K2W2O7 in Cmce
functional: DFT (r2SCAN)
magnetic moment: 0.0 μB per atom

SrCa2CdO4 in R-3m
functional: DFT (r2SCAN)
magnetic moment: 0.0 μB per atom